Computed values

r²SCAN+rVV10 run on (2×1)-reconstructed Si(100) surface with each dimer atom capped by one H, surface Si atom (bonded to H and 2 Si, and to N of the adsorbate; 0.1 Å above the adsorbate-free surface's top heavy atom; one of 2 alike) beside reacted NO (inserted into a surface Si-Si bond), areal coverage of 0.85 per square nanometer (remark: other products may be lower) finished: internuclear distance of the silicon-hydrogen bond = 1.49 Å, bond length d(Si-Si) = 2.35 Å, Si–N bond length to the adsorbate = 1.80 Å